Calculated properties

| crystal | space group | system | functional | result |
|---|---|---|---|---|
| ordered PbSr0.5Ca0.5S2 | P2/m, #10 | - | PBEsol | atomic volume 25.3 Å3/atom |
| Fe3Pt2Pd | P4/mmm, #123 | up-up-down spin configuration | PBEsol | mean nearest-neighbour distance 2.652 Å |